crystal  space group  case  theory  remark  result
4H-silicon carbide  -  pair made of a hydrogen interstitial defect and boron replacing silicon, 4H polytype, charge -1, spin 1/2, on the hexagonal site of Si, about C3v symmetry, nucleus: C with 4 Si at 1.88 to 1.89 Å, 3.55 Å from the atom with the most spin, mean of 3 alike  HSE  -  ¹³C Fermi contact term a 17.5 MHz; dipolar ¹³C hyperfine coupling constant T (A∥ = a_iso + 2T) 0.23 MHz; local spin population from Voronoi analysis 0.003 electrons; s-orbital spin population in the atom's PAW sphere 0.002 electrons
C (carbon)  Fd-3m  pair made of a lattice vacancy and substitutional oxygen, charge 0, spin 1, about C3v symmetry, nucleus: C with 4 C at 1.53 to 1.55 Å, 2.44 Å from the atom with the most spin, mean of 3 alike  r2SCAN on HSE06 geometries  in a test radical the isotropic part was over 25% off the all-electron value  ¹³C Fermi contact term a 14.9 MHz; dipolar ¹³C hyperfine coupling constant T (A∥ = a_iso + 2T) 1.89 MHz